r²SCAN's harmonic phonons run on monoclinic wolframite scandium niobate finished: zero-point shift of the gap at a fixed lattice, with r2SCAN's phonons = -584 meV, shift of the gap at 300 K at a fixed lattice, with r2SCAN's phonons = -674 meV